When the gas-phase dissociative ionization e⁻ + NEt3 → CH3CH2N(CH2CH2)CH2CH3 + H⁺ + 2 e⁻ (parent molecule: triethylamine) is calculated with r²SCAN-D4//ωB97X-D3(BJ), the thermochemical threshold at 0 K is 17.65 eV.

We ran r²SCAN+rVV10 on the reaction Si2H6(g) → SiH3* + SiH3* (dissociative adsorption) at the two atoms of one dimer (bare Ge and bare Ge) on otherwise H-covered Si0.5Ge0.5(001)-2×1, strained to the lattice of Si (−2.0%) (2.36 nm² cell) (remark: not checked against measurements; one random arrangement of the alloy) and found that its adsorption energy before reaction (negative if bound) is -0.44 eV and its reaction energy relative to the separated reactants is -2.14 eV.

We ran RPBE ΔSCF on r²SCAN+rVV10 geometries on a surface Ti atom (bonded to 5 N, and to 2 N of the adsorbate; 0.2 Å above the adsorbate-free surface's top heavy atom) beside intact adsorbed N2O on clean (100) surface of TiN (coverage 0.86 × 10¹⁴ cm⁻²) (remark: its lab check passed, but had no case like this; at best metastable, as a reacted form is lower) and found that its Ti 2p3/2 chemical shift referenced to the substrate's own Ti 2p3/2 line is 0.26 eV.

We ran PBE0-D3(BJ)//ωB97X-D3(BJ) on gaseous HfCl4(OMe2) (name: tetrachloro(dimethyl ether)hafnium) (remark: not checked against measurements) and found that its IE_v is 10.52 eV, its first adiabatic ionization energy is 9.63 eV, its EA (vertical) is 0.34 eV, its AEA is 0.69 eV and its E(neutral) − E(anion) at the anion's equilibrium geometry is 1.50 eV.

We ran DFT (r2SCAN) on an O atom (bonded to 1 Ga and 2 Zn; to 1 Ga and 3 Zn without the defect; 3.33 Å from the defect) at an O vacancy (charge +2; the missing O was bonded to 1 Ga and 3 Zn; nearest metals Zn at 2.0 Å, Zn at 2.5 Å, Zn at 2.7 Å, Ga at 2.8 Å and Ga at 3.1 Å) in a-InGaZnO (In:Ga:Zn = 1:3:6) (remark: not checked against measurements; a learned potential made the glass; includes a lasting rearrangement of the glass; without the cell's charged background, about 0.2 eV higher per unit of positive charge; with the core hole its sign may differ) and found that its initial-state O 1s core-level binding energy shift relative to the O average in the defect-free film is -0.26 eV and its initial-state oxygen 1s core-electron binding energy minus that of the same atom without the defect is -0.51 eV.

We ran HSE06 ΔSCF on r²SCAN+rVV10 geometries on bare diamond(100), with symmetric dimers (2×1) and found that its bulk-like C 1s binding energy at about 3 Å depth (vacuum-level reference, calibrated using one measured line) is 291.00 eV.

We ran optB88-vdW//rev-vdW-DF2 on breakdown of CHCHCHCCO already adsorbed on copper (111) into CHCHCH* and CCO* (remark: the same calculation in rev-vdW-DF2 missed its lab check) and found that its E_a from the adsorbed reactant is 0.83 eV.

We ran harmonic transition-state theory on rev-vdW-DF2 on the loss of the acac ligand from Al(acac)(CH3)* yielding Al(CH3)* + acac* on the Al/Co termination of CoAl(110) (acac: acetylacetonate) (remark: this method missed its lab check on barriers; the saddle has no imaginary mode on a rigid slab; DFT didn't follow the whole path) and found that its log10 of the reverse rate constant in s⁻¹ at 300 °C, per site at unit coverages is 9.6.

When gaseous GaH2Br (name: bromodihydridogallium) is calculated with B2GP-PLYP-D3(BJ)//ωB97X-D3(BJ), the IE_v is 10.44 eV.

When the reaction O-H* + MoO2Cl2 → O-MoO2Cl* + HCl at a full inhibitor layer of trimethoxy(propyl)silane (bound by Si(nPr)(OMe)3 + H* → SiC5H13O2* + CH4O; 1.6 per nm²), less one molecule per cell, on amorphous Ta2O5 with 4.7 OH/nm² (10 Pa gas pressure, 1.27 nm² cell) is calculated with transition-state theory on HSE06-D3(BJ)//r²SCAN+rVV10 (remark: not checked against measurements; an unconfirmed saddle; one patch of a glass that a learned potential made; the slab has a lower form; with estimated vibrations), the log10 of the net rate per site in s⁻¹ at 250 °C, ignoring competing reactions is 3.8, the log10 of the net rate per site in s⁻¹ at 400 °C, ignoring competing reactions is 3.2 and the log10 of the net rate per site in s⁻¹ at 550 °C, ignoring competing reactions is 2.7.

When a single N-for-O substitution in a low-density model of amorphous InGaZnO4 at 5.24 g/cm³ (O site originally coordinated by two Ga (1.84, 1.84 Å) and one Zn (2.04 Å), Fermi level at the CBM, referenced to ½N2 and ½O2) is calculated with DD-PBE0 (remark: a learned potential made the glass; not checked against measurements, and a related check on crystals missed; a single hole may be bound too weakly; one site in one model), the ΔE_f (charge 0) is 4.43 eV.

When a surface O atom (bonded to H and Si, and to Al of the adsorbate; donating an H bond to O; 1.5 Å below the adsorbate-free surface's top heavy atom) beside intact adsorbed Al(NMe2)3 on amorphous SiO2 with 4.1 OH per nm² (coverage 0.69 per nm²) is calculated with r²SCAN+rVV10 (remark: one small patch, and a learned potential made the glass; the surface is metastable, as it has a lower form; at best metastable, as a reacted form is lower), the O–H bond length is 0.98 Å, the O–Si bond length is 1.74 Å, the oxygen–aluminum bond distance to the adsorbate is 1.87 Å and the H-bond distance between its own H and the accepting O atom is 1.81 Å.

When Mo at an interstitial site in gamma-InSe [R3m, rhombohedral] (best-case growth conditions for incorporation, μ_Mo = 0 eV with the elemental standard state as zero) is calculated with r²SCAN+rVV10 with HSE06 band edges (remark: a lower state may be missing; not checked against measurements), the energy of formation for net charge +2 with the electron chemical potential at the VBM is 1.93 eV, the energy of formation for net charge +1 with the electron chemical potential at the VBM is 2.62 eV and the defect formation energy at mid-gap is 3.09 eV.

We ran r²SCAN+rVV10 on Ce-substituted Pca2₁ ZrO2, 6.25% of cation sites ((111) layer biaxially strained by +1%, one Zr30Ce2O64 quasirandom cell, no configurational averaging) (remark: not checked against measurements) and found that its calculated energy gap (counting any defect levels) is 2.33 eV.

When the reaction TaNF* → TaN* + F* on N-terminated ε-TaN(10-11) is calculated with rev-vdW-DF2, the TS Ta···F distance (bond cleavage) is 2.76 Å, the magnitude of the TS imaginary frequency with the slab atoms held fixed is 137 cm⁻¹, the net charge on the adsorbate at the saddle point (Bader partitioning) is -1.13 e and the change in forward activation energy on including zero-point energy is -0.01 eV.

We ran r²SCAN+rVV10 on 2-atom Rh cluster on the W(110) surface (minimum-energy configuration found, non-reacted with the surface) (remark: this method missed its lab check) and found that its energy gain per atom on clustering of isolated adatoms (positive if clustering is favorable) is 0.02 eV, its E_(N−1) + E_1 − E_N (adsorbed clusters and isolated adatom) is 0.05 eV, its ΔE per atom relative to bulk metal is -0.55 eV and its cohesive energy per atom of the adsorbed cluster, including its bonding to the surface, vs. free atoms (positive = bound) is 6.34 eV.